Simulation summary

formula	space group	theory	square of the largest thickness-shear coupling factor k [%]	largest effective transverse piezoelectric coefficient of a clamped film [C/m²]	maximum piezoelectric energy-harvesting figure of merit (FOM) [GPa]
TlBe2(BO3)F2	R32, rhombohedral	r2SCAN	0.0	0.06	0.04
MgZn3O4	Cm, monoclinic	r2SCAN	17.3	1.37	22.0